First-principles data

r2SCAN ΔSCF on r2SCAN+rVV10 geometries run on clean monoclinic HfO2(001) slab, surface Hf atom (bonded to 4 O, and to 2 O of the adsorbate; 0.8 Å below the adsorbate-free surface's top heavy atom) beside reacted H2O2 (split into HO2 (on Hf) and H (on O)), coverage 0.95 per nm² (remark: its lab check passed, but had no case like this; the surface is metastable, as it has a lower form; its calibration, in a metal, may not carry over; other products may be lower; less sure for a transition metal in a compound) finished: Hf 4f7/2 BE (vs. E_vac of the adsorbate-free surface, one-point calibration to experiment) = 21.99 eV